Compound; Space group; Method; Surface energy per unit area [J/m^2]
orthorhombic Ti2ZrS (130) surface; Cmcm; r2SCAN; 1.85